First-principles data

Sc4AsS2 (space group P21/m) by r²SCAN -> density of states within about 0.4 eV of the Fermi level 0.553 states/eV per atom
orthorhombic NiNb₂Si₂ (space group Immm, orthorhombic) by rVV10 -> density of states within about 0.4 eV of the Fermi level 0.369 states/eV per atom